First-principles data

Crystal, Case, Method, Remark, +1/0 CTL with respect to the VBM of Si [eV], "Ec − E(+1/0), Si [eV]", Defect level (+1/0) above EV of a-SiO2 [eV], (+1/0) charge transition level below the CBM of amorphous SiO2 [eV]
vacant O site near the junction of SiO2 with the (110) surface of Si, "layer: amorphous SiO2, distance from interface 1: 0.2 Å, bonded atoms: 2 Si", HSE, one site in one model; one charge is only metastable; this method missed its lab check, -1.62, 2.75, 1.91, 5.56